First-principles data

r2SCAN predicts that the monoclinic ordered Hf0.5Zr1.5S3 (010) surface (C2/m) (t_film = 5.3 Å) has a WF of 4.37 eV.
PBEsol gives neutral antisite zirconium on the vanadium sublattice in rhombohedral Zr2VNi3 (R-3m) (24-atom supercell) a density of electronic states g(E) within roughly 0.4 eV on either side of the Fermi level of 1.183 states/eV per atom.
PBEsol gives the (11-20) surface of NaFeH3 (P63/mmc) (10.0 Å film) a surface energy per unit area of 0.41 J/m2.
vdW-DF-cx gives the orthorhombic SrMgAg (100) surface (Pnma) (t_film = 7.7 Å) a surface energy per unit area of 0.99 J/m2.